Calculated properties

With r²SCAN+DMFT at 600 K with a fixed double counting, paramagnetic, we obtain for FeCoAs (F-43m) (double counting: fixed, kelvin: 600) a paramagnet's gap by DMFT of 0.0 eV, a paramagnet's largest lasting local moment along one axis by DMFT of 2.49 μB and a largest instantaneous local moment along one axis by DMFT of 2.75 μB.
With r²SCAN, we obtain for SrY$_4$Si$_3$O$_{13}$ (#173) an electron self-trapping energy of 0.73 eV, a depth of the self-trapped electron's level of 2.77 eV and a depth of the level of an electron self-trapped on Y of 2.77 eV.
With r²SCAN, we obtain for Ni$_4$B$_3$ (#15) (slab: large) (remark: +0.32 eV and −0.03 eV on other faces) an adsorption energy of N less that of O by r2SCAN of -0.16 eV.
Calculations on CsGaAl$_2$As$_2$Te$_2$ (#131) with HSE06+D3 yield a volume of 27.9 Å³/atom.
With HSE, we obtain for SrTa2Se4 (Pbcm) a computed band gap of 1.00 eV.
Calculations on Ni3InN (P63/mmc) with r²SCAN yield a volume of 11.6 Å³/atom.
With DFT-LDA, we obtain for Rh$_2$Pd$_2$Be$_3$ (#107) a magnetic moment of 0.00 μB/atom.
With r²SCAN+rVV10, we obtain for the (11$\bar{2}$2) SnV$_2$I$_6$ surface (#162) a surface energy of 0.31 J/m2.
With r²SCAN, we obtain for Ca3Zr5O13 (P-1) a density of 4.60 g/cm³ and a cohesive energy of 6.97 eV/atom.
Calculations on Ti4SiB6 (Cmmm) with r²SCAN (remark: the magnetic order is undecided) yield a largest atomic moment of 0.15 μB, a magnetisation of 0.06 T, a size of the spin polarisation at Fermi level of 10 % and a lead of parallel spins over the best other order of 0.0 meV per magnetic atom.
With HSE, we obtain for LiGeS$_2$ (#2) a computed least direct gap of 3.02 eV, a computed band gap with spin-orbit coupling of 3.02 eV, a density of 2.76 g/cm³ and an energy above competing phases of 37 meV/atom.
With r²SCAN, we obtain for CoGa$_3$ (#136) a density of 7.28 g/cm³, a cohesive energy of 3.50 eV/atom and a states at Fermi level of 0.197 per eV per atom.
Calculations on Si$_{16}$BC$_{15}$ (#6) (no spin) with r²SCANh yield a volume of 10.4 Å³/atom.
Calculations on the (001) surface of Ba12HgPt5O18 (P-1) with r²SCAN yield an ionization potential of 1.95 eV.
With HSEsol, we obtain for NaLi$_2$Sr$_8$Cu$_2$Si$_4$Cl$_5$ (#166) a computed band gap of 0.35 eV.
Calculations on δ-gadolinium disilicate (#62) with HSE yield a computed least direct gap of 6.87 eV.